DFT results

Formula; Symmetry; Case; Theory; Remark; Average lateral strain [%]
Hf2MnRh; P4/mmm; +0.8% uniaxial strain along [110]; r²SCAN; -; -0.245
wurtzite InAs; P6₃mc; -1.6% uniaxial strain parallel to [0001]; r²SCAN; -; 0.353
ScAuAg; I4mm; -2% uniaxial strain parallel to [110]; r²SCAN; -; 0.445
Cs₂Bi₂O₅; P1; -0.75% uniaxial strain parallel to [100]; PBEsol; -; 0.633
15R-SiC; R3m; -0.8% uniaxial strain along [11-20]; HSE06; -; 0.116
stannite Cu₂CdSnTe₄; -; +0.8% uniaxial strain parallel to [001]; r²SCAN; -; -0.296
InGaZnO₄; R3m; +1.5% uniaxial strain parallel to [11̄00]; r²SCAN; -; -0.519
As₅P₃; P3m1; +1% uniaxial strain parallel to [112̄0]; r²SCAN+D3(BJ); -; -0.278
AlBN₂; R3m; -0.8% uniaxial strain parallel to [0001]; r²SCAN; -; 0.131
YScIn₂N₄; P4mm; -1% uniaxial strain parallel to [001]; r²SCAN; -; 0.326
MgIn2HfO6; R3; -1.5% uniaxial strain along [11-20]; HSE06; -; 0.511
4H-GaSe; -; -2% uniaxial strain parallel to [112̄0]; r²SCAN+D3(BJ); -; 0.418
YTeH; P6̄m2; -3.6% uniaxial strain parallel to [0001]; r²SCAN; -; 0.833
Sb₄Se₄BrCl₃; P3m1; -1.2% uniaxial strain parallel to [11̄00]; r²SCAN+D3(BJ); -; 0.401
LuIr; P6₃/mmc; -2.4% uniaxial strain parallel to [0001]; r²SCAN; -; 1.289
Na₂PbCdCl₆; R3; +1% uniaxial strain parallel to [11̄00]; r²SCAN; -; -0.359
CuAu-I-type MnPd; -; -1.5% uniaxial strain parallel to [110]; r²SCAN; -; 0.450
ScAl₂N₃; P6̄m2; -1.5% uniaxial strain parallel to [11̄00]; HSE06; -; 0.541
MgCN2; P63/mmc; -3.6% uniaxial strain along [1-100]; HSE06; -; 0.732
InPS₄; I4̄; +1.5% uniaxial strain parallel to [001]; r²SCAN; -; -0.712
CsZn₄P₃; P4/mmm; +2.4% uniaxial strain parallel to [001]; r²SCAN; -; -0.361
ZrSn2S2Se4; P3m1; +2.4% uniaxial strain along [0001]; r²SCAN+D3(BJ); -; -0.126
GaAl₂As₃; I4̄m2; +2% uniaxial strain parallel to [001]; r²SCAN; -; -0.608
NbPtAl2; P4/mmm; -1.5% uniaxial strain along [001]; r²SCAN; -; 0.819
SnGe₆C; P3m1; +0.75% uniaxial strain parallel to [0001]; r²SCAN; -; -0.126
VRu₂Zn; P4/mmm; -1% uniaxial strain parallel to [110]; r²SCAN; -; 0.340
Sn6Si3Ge; R3m; -1% uniaxial strain along [11-20]; r²SCAN; -; 0.251
Cu₄TiTe₄; I4̄2m; +0.75% uniaxial strain parallel to [110]; r²SCAN; -; -0.189
Ti₂InC MAX phase; -; -2.25% uniaxial strain parallel to [0001]; r²SCAN; -; 0.372
tetragonal YNbO₄; I4₁/a; +0.75% uniaxial strain parallel to [001]; r²SCAN; -; -0.134
ilmenite NiTiO₃; R3̄; +1.5% uniaxial strain parallel to [11̄00]; HSE06; not the ground state; -0.485
BaCa₂Br₆; P3̄1m; +1.2% uniaxial strain parallel to [0001]; HSE06; -; -0.384